Ga8N2AsP3Sb2 [C2] by mTASK → calculated band gap 1.4 eV